First-principles data

PbFeCr2F8 [P-1] was studied in r²SCAN+U, where its ΔE<sub>f</sub> equals -2.59 eV atom⁻¹.
Cu2PSe3 [Imm2] was studied in r2SCAN, where its average net Bader charge per Cu atom equals 0.44 e, its average net Bader charge per P atom equals 0.36 e and its average net Bader charge per Se atom equals -0.41 e.
Sr2Ag3Ga5 [P-4m2] was studied in r2SCAN, where its 4d-projected electron count per Ag site in the occupied bands equals 9.8, its centroid of the occupied Ag 4d PDOS (E<sub>F</sub> = 0) equals -5.16 eV, its 4s-projected electron count per Ga site in the occupied bands equals 1.2, its centroid of the occupied Ga 4s PDOS (E<sub>F</sub> = 0) equals -6.20 eV, its 4p-projected electron count per Ga site in the occupied bands equals 2.4 and its centroid of the occupied Ga 4p PDOS (E<sub>F</sub> = 0) equals -2.97 eV.
Ca3Ni7Zn2 [R-3m] was studied in r2SCAN, where its reflectivity at 450 nm equals 49 %, its reflectivity at 550 nm equals 58 %, its reflectivity at 633 nm equals 60 % and its reflectivity at 650 nm equals 60 %.
CsS<sub>2</sub>IO<sub>8</sub> [C2/m] was studied in HSE06, where its calculated E<sub>gap</sub> equals 4.08 eV.
Cs<sub>2</sub>SbCl<sub>7</sub> [Fm-3m] was studied in r²SCAN+rVV10 shifted to the HSE06 gap, where its static refractive index n(0) equals 2.26, its high-frequency dielectric constant equals 5.12, its 589 nm refractive index equals 4.11, its direct absorption onset at α = 1 μm⁻¹ equals 1.81 eV, its calculated energy difference ΔE (absorption onset minus band gap) equals 0.46 eV and its direct absorption onset at α = 10 μm⁻¹ equals 1.95 eV.
Li3Co2GaO6 [P-3m1] was studied in r²SCAN+U, where its ΔE<sub>f</sub> equals -1.88 eV atom⁻¹.
Within r²SCAN+U+rVV10, CuPtCl<sub>5</sub> [C2/c] is found to have an avg. Bader vol. (Cu) of 14.1 Å3, an avg. Bader vol. (Pt) of 15.2 Å3 and an avg. Bader vol. (Cl) of 26.6 Å3.
SrPd4Ag8 [I4/mmm] was studied in r2SCAN, where its reflectivity at 450 nm equals 48 %, its reflectivity at 550 nm equals 53 %, its reflectivity at 633 nm equals 58 % and its reflectivity at 650 nm equals 60 %.
Within r²SCAN+rVV10, TlSeO2F [P21/m] is found to have an electric field gradient (EFG) V<sub>zz</sub> at thallium nuclei of -2.71 ×10²¹ V/m², a (V<sub>xx</sub> − V<sub>yy</sub>)/V<sub>zz</sub> at the Tl site of 0.36, an electric field gradient (EFG) V<sub>zz</sub> at selenium nuclei of -39.5 ×10²¹ V/m², a (V<sub>xx</sub> − V<sub>yy</sub>)/V<sub>zz</sub> at the Se site of 0.82, an electric field gradient (EFG) V<sub>zz</sub> at oxygen nuclei of 12.3 ×10²¹ V/m² and a (V<sub>xx</sub> − V<sub>yy</sub>)/V<sub>zz</sub> at the O site of 0.44.
Cs<sub>2</sub>GeOSeS [C2/m] was studied in r²SCAN+rVV10, where its ΔE(VB1–VB2) equals 0.03 eV.
Within r²SCAN+rVV10, CoTeSe [P3m1] is found to have a cell volume per atom of 20.1 Å³/atom.
Within r2SCAN, ScFeGe<sub>2</sub> [Pbam] is found to have a 3d-projected electron count per Sc site in the occupied bands of 2.0, a centroid of the occupied Sc 3d PDOS (E<sub>F</sub> = 0) of -2.21 eV, a 3d-projected electron count per Fe site in the occupied bands of 6.8, a centroid of the occupied Fe 3d PDOS (E<sub>F</sub> = 0) of -2.58 eV, a 4s-projected electron count per Ge site in the occupied bands of 1.4 and a centroid of the occupied Ge 4s PDOS (E<sub>F</sub> = 0) of -8.89 eV.
Within r²SCAN+rVV10, GdYO2Br2 [P4mm] is found to have a 2p-projected electron count per O site in the occupied bands of 4.8, a VBM-referenced center of mass of the occupied O 2p partial DOS of -1.99 eV, a 4p-projected electron count per Br site in the occupied bands of 5.4 and a VBM-referenced center of mass of the occupied Br 4p partial DOS of -1.47 eV.
Within r2SCAN, Ba<sub>3</sub>AlN<sub>3</sub> [P6<sub>3</sub>/m] is found to have an average electron effective mass of 0.31 m0.
Within r²SCAN shifted to the HSE06 gap with spin–orbit coupling, Bi(SH)S [Pnma] is found to have a static refractive index n(0) of 3.03, a high-frequency dielectric constant of 9.20, a 589 nm refractive index of 3.73, an optical birefringence (λ → ∞) of 0.419, a birefringence at 589 nm of 0.803 and a direct absorption onset at α = 1 μm⁻¹ of 2.07 eV.